Simulation summary

## surface-hydroxylated m-HfO₂(001) (7.6 OH_br/nm²), C atom (bonded to H and 2 C; one of 3 alike) of intact adsorbed pyridine, areal coverage of 0.95 per square nanometer
r2SCAN ΔSCF on r2SCAN+rVV10 geometries results
remark: its lab check passed, but had no case like this
EB(C 1s) (adsorbate-free surface E_vac = 0, calibrated to one experimental line): 290.70 eV